Simulation summary

Task: estimate the r²SCAN result for AlCoMo3Nb3 [R3, #146].
Answer: lattice constant a 7.098 Å and lattice constant c 8.690 Å

Task: estimate the r²SCAN+rVV10 result for the (001) surface plane of Al12V [Im-3, #204] (t_film = 7.5 Å).
Answer: surface energy 1.28 J/m²